First-principles data

formula  space group  system  theory  result
ordered Mg0.4Cd0.4Hg0.2Te  Cm  (001) in-plane biaxial strain of -1%  PBEsol  hole mass (harmonic mean over directions) 0.216 m_e; energy relative to the unstrained cell 1.089 meV/atom; mean in-plane stress, positive in tension -0.481 GPa
VPO5  P42/mbc  -  PBEsol  hole mass (harmonic mean over directions) 3.880 m_e